DFT results

Within r2SCAN, CoRu3Pd4Si4 [I-42m] is found to have a formation energy per atom of -0.36 eV per atom.

Within PBEsol, rhombohedral NaErPoTe [No. 166] (remark: not the ground state) is found to have a volumetric mass density of 6.900 g/cm^3, a mean nearest-neighbor separation of 3.119 Å, a unit-cell edge length a of 4.396 Å, a unit-cell edge length c of 45.46 Å and an average of the 6 shortest interatomic distances from the Er site of 3.096 Å.

In3GaAs3Sb [Pm] was studied in PET-MAD-S 1.6 (machine-learned potential), where its softest optical mode frequency at q = 0 (negative if unstable) equals 38.04 cm⁻¹.

Within r2SCAN, Ga4SnSb2Se [I-42m] is found to have a formation energy per atom of -0.25 eV per atom.

Within r2SCAN+SOC, trigonal AlGeSb [No. 164] is found to have an electronic density of states near the Fermi level (within about 0.2 eV) of 0.046 states/eV per atom.

Within LDA, trigonal MgZn₂S₃ [No. 156] (ε_biax = +1% in the (0001) plane) is found to have a volume of 19.9 Å³/atom.

orthorhombic InGaS₃ [No. 36] was studied in PET-OMAD-S+D3(BJ) (machine-learned potential), where its ω_max(Γ) of the simulation cell equals 387.7 cm⁻¹.

Within r2SCAN, ZnGa2GeN4 [I-42m] is found to have a volume of 11.4 Å³/atom.